First-principles data

Crystal & Space group & Case & Functional & Remark & Result \\
\hline
the reaction CH3CH(CH3)OH* → CH3C(CH3)OH* + H* on Ir(111) precovered with 2.5 Me-amd per nm² & - & 1.61 nm² cell, Me-amd: N,N'-dimethylacetamidinate & optB88-vdW//rev-vdW-DF2 & the same calculation in rev-vdW-DF2 missed its lab check on clean surfaces' barriers; it binds differently on the clean surface; the clean surface's cell may differ in width & energy of the transition state less that on the clean surface, both relative to the gas 0.22 eV \\
4H-SiC & - & Mg at the Si position complexed with vanadium at the Si position, 4H polytype, charge 0, spin 1/2, on the hexagonal site of Si and the quasi-cubic site of Si, about C1 symmetry, nucleus: Si with 4 C at 1.85 to 1.89 Å, 1.85 Å from the atom with the most spin, the lower in isotropic coupling's size of 2 such & HSE & the isotropic part lacks core polarization & isotropic ²⁹Si hyperfine coupling a 24.8 MHz; axial ²⁹Si hyperfine coupling b (A∥ = a + 2b) 0.40 MHz \\
bare cubic TaN(100), distorted & - & Cl atom (bonded to Ta of the surface; one of 2 alike) of reacted SOCl2 (split into OS (on Ta) and 2 × Cl (on Ta)), coverage 0.65 per nm² & r2SCAN on r2SCAN+rVV10 geometries & the thin slab distorts; the surface is metastable, as it has a lower form; other products may be lower & Bader charge of Cl (ground state) -0.64 e; Bader charge of Cl (with the core hole, counting its charge) 0.01 e; adsorbate's gain of Bader electrons with the core hole (which overstates the charge transfer) 0.43 \\
amorphous In-Zn oxide (In:Zn = 5:1) & - & In atom (bonded to 5 O; to 6 O without the defect; 1.81 Å from the defect) at an O vacancy (charge +2; the missing O was bonded to 4 In; nearest metals In at 1.8 Å, In at 2.4 Å, In at 2.9 Å, In at 3.0 Å and Zn at 3.2 Å) & HSE06 on r2SCAN geometries & such values missed their lab check, which had only other elements; a learned potential made the glass & quadrupole coupling C_Q of ¹¹⁵In -209 MHz \\
sapphire (Al$_{2}$O$_{3}$) & - & Mo at the Al position, charge 0, spin 3/2, about C3 symmetry, nucleus: Al with 6 O at 1.85 to 2.00 Å, 3.53 Å from the atom with the most spin, mean of 3 alike & r2SCAN on HSE06 geometries & - & quadrupole coupling eQVzz/h of ²⁷Al -4.10 MHz; net spin on the atom (in its Voronoi cell) 0.005 electrons \\
atomic Cl adsorbed on Al-terminated RuAl(100) precovered with 5.6 Cl per nm² & - & lateral cell area: 1.07 nm² & rev-vdW-DF2 & the search may have missed a lower arrangement of the layer & net Bader charge on the adsorbate -0.80 e; work function change on adsorption 0.26 eV; highest harmonic wavenumber of the adsorbate 305 cm-1 \\
single Mn adatom on clean ZrN(100) & - & - & rev-vdW-DF2 & the same calculation in r2SCAN+rVV10 missed its lab check on barriers; the program warned about an electronic state & hopping diffusion barrier in the easiest direction 0.596 eV \\
amorphous In-Ga-Zn oxide (In:Ga:Zn = 2:1:3) & - & O atom (bonded to 1 In, 1 Ga and 3 Zn at 1.88 to 2.38 Å), defect-free, quenched sample 7 & r2SCAN with semicore states & such values missed their lab check; a learned potential made the glass & quadrupole coupling C_Q of ¹⁷O -1.08 MHz \\
WSe$_{2}$ multilayer of 6 layers stacked AbA CaC AbA BcB AbA BcB & - & stacking notation starts at the bottom, capitals mark anions & r2SCAN+rVV10 & not checked against measurements & interlayer binding energy (per interface) 21.92 meV/Å² \\
CuAu-I ordered InGaAs2 & P-4m2 & Nb on Ga's site, an ordered alloy, in its lowest form at each charge & HSE & not checked against measurements & relaxation volume (charge +1, Fermi level at the valence band top) 8.0 Å³; relaxation volume (charge +1, Fermi level at the conduction band bottom) 24.6 Å³; slope of the formation energy with tensile biaxial strain in the (001) plane (charge +1, Fermi level at the valence band top) -87 meV/%; slope of the formation energy with tensile strain under uniaxial stress along [100] of the tetragonal cell (charge +1, Fermi level at the valence band top) -42 meV/% \\
amorphous In-Ga-Zn oxide (In:Ga:Zn = 3:2:1) & - & O atom (neighbours Ga at 1.88 Å (which has 4 O), Ga at 2.01 Å (5 O), In at 2.13 Å (5 O), In at 2.48 Å (5 O); 3.34 Å from the defect) at an O vacancy holding one H (charge +1; as H on metal; the missing O was bonded to 1 In, 1 Ga and 2 Zn; nearest metals In at 2.0 Å, Zn at 2.1 Å, Zn at 2.3 Å, Ga at 2.5 Å and In at 3.6 Å) & r²SCAN & such values missed their lab check; a learned potential made the glass; includes a lasting rearrangement of the glass & quadrupole coupling C_Q of ¹⁷O 3.01 MHz; field-gradient asymmetry η 0.76 \\
diffusion of subsurface O toward the Si-terminated Mo$_{3}$Si(110) surface & - & 4.4 oxygen adatoms per square nanometer (3 per cell), all left on the surface but the most weakly bound, which reaches its best buried site no deeper than 2.15 Å from its best site 2.15 to 4.3 Å down & BEEF-vdW on rescaled rev-vdW-DF2 geometries & not checked against measurements; not the effective barrier, as the route passes a lower minimum that would trap the atom & energy of the saddle point relative to the starting site (without zero-point energy) 0.46 eV \\
tetragonal (P42/nmc) Hf0.5Zr0.5O2 with Mg on 3.12% of the cation sites and Ta on 6.25% of the cation sites & - & stress-free, one quasi-random Zr15Hf14Ta2MgO64 cell & r2SCAN+rVV10 & the tetragonal cell is distorted, and is tetragonal only on average & effective coordination number of Mg 5.1; mean bond length of Mg 2.093 Å; effective coordination number of O 3.2; mean bond length of O 2.128 Å \\
Pb$_{2}$ZrTiO$_{6}$ & R3m, No. 160 & Er at the Pb position, substitutional site 3a, coordination number 9 with O ligands, mean bond length at the site 2.77 Å & r2SCAN with HSE06 band edges & a further charge may be stable; this method missed its lab check & highest stable charge 1 e; lowest stable charge 0.00 e \\
WSi$_{2}$ & I4/mmm, No. 139 & Sc at the W position & optB86b-vdW on r2SCAN geometries & not checked against measurements; may not be converged with the cell's size & solution energy (against bulk Sc and bulk W) 0.64 eV \\
TaP & I41md & free-standing 0.57 nm thick (001) film, 4 atomic layers, unlike faces with the top one Ta-terminated, with 9 F atoms/nm² adsorbed in an ordered layer on the top face & r²SCAN & this method missed its lab check on elements' work functions & work function (mean of the top and bottom faces) 5.49 eV \\
clean (0001) surface of ruthenium & - & band of the up-and-down vibration of H bonded to three Ru (one mode per cell) at the reacting site after the step RuCp2 → C10H9Ru* + H* (RuCp2 dissociates at a C-H bond of a ring), A$_{cell}$ = 1.0 nm² & rev-vdW-DF2 & such values missed their lab check in r2SCAN+rVV10; the product may have lower forms & harmonic wavenumber 1149 cm-1 \\
subsurface interstitial P under the Si-terminated hexagonal MoSi2(10-11) surface & - & 1.4 P atoms/nm², most stable site up to 2.15 Å deep & rev-vdW-DF2 & this method missed its lab check on pure metals; a host atom moved far off its site; metastable, as a structure with a displaced host atom lies over 1 eV lower & absorption energy (P taken from gaseous PH3 minus 3/2 H2, negative if exothermic) 2.38 eV; energy relative to P on the surface 3.76 eV \\
Ba$_{4}$Zr$_{3}$O$_{10}$ member of the Ruddlesden-Popper homologous series & - & (001)-oriented film under 0% biaxial strain, space group I4/mmm & HSE06 on r2SCAN+rVV10 geometries & not checked against measurements & theoretical band gap 4.7 eV \\
hydroxylated ($\bar{1}$11) surface of monoclinic HfO$_{2}$ with 2.3 terminal and 2.3 bridging OH groups per nm² & - & Ti atom (in C6H14O2Ti; bonded to 2 O, and to 3 O of the surface) of the adsorbed product of the step O-H* + O-Ti(OiPr)3* → (O)2Ti(OiPr)2* + iPrOH (earlier: Ti(OiPr)4 binds at O-H and loses OiPr as iPrOH), coverage 0.76 × 10¹⁴ cm⁻² & HSE06 ΔSCF on r2SCAN+rVV10 geometries & not checked against measurements; the product may have lower forms; less sure for a transition metal in a compound & core-level Ti 2p3/2 binding-energy shift (relative to Ti bonded to 4 O in gaseous Ti(OiPr)4) -0.12 eV \\
N on O's site in amorphous InGaZnO4 of low density (4.75 g/cm³) & - & at an O site originally bonded to Ga at 1.84 Å, In at 2.04 Å, In at 2.11 Å & DD-PBE0 & a learned potential made the glass; not checked against measurements, and a related check on crystals missed; one site in one model & transition level below conduction band (+1/-1) 1.16 eV; transition level above valence band (+1/-1) 2.92 eV \\
ZrSiO$_{4}$ & I4$_{1}$/amd, No. 141 & F at the O position complexed with N at the O position, charge -1, spin 1/2, about Cs symmetry, nucleus: Zr with 7 O at 2.15 to 2.32 Å and 1 F at 2.26 Å, with the most spin & HSE & hardly checked against measurements for such a metal; this charge is never the stable one; the orbital term is left out, and may be large; the isotropic part lacks core polarization & axial ⁹¹Zr hyperfine coupling b (A∥ = a + 2b) 27.8 MHz \\
P63mc phase of GaN incorporating 1.2×10²¹ As atoms per cm³ in place of 2.78% of its N atoms & - & periodically doped with neutral impurities, r2SCAN cell parameters from before doping, excluding SOC & r²SCAN & not checked against measurements & dopant scattering potential for electrons (rms matrix element times cell volume, between states 0.61 Å⁻¹ apart and 1.21 eV from the band edge) 29 eV Å³ \\
C-substituted GaSb (F-43m, 1.56% C occupancy on the Sb site, 2.7×10²⁰ cm⁻³) & - & neutral dopant superlattice, r2SCAN+rVV10 cell parameters of the undoped host & r²SCAN & not checked against measurements & theoretical change in the band gap from the dopants' lattice strain alone 0.094 eV \\